When CsK3Br4 (Cmmm) is calculated with r2SCAN+rVV10, the ⟨V_Bader⟩(Cs) is 38.7 Å³, the ⟨V_Bader⟩(K) is 22.8 Å³ and the ⟨V_Bader⟩(Br) is 48.6 Å³.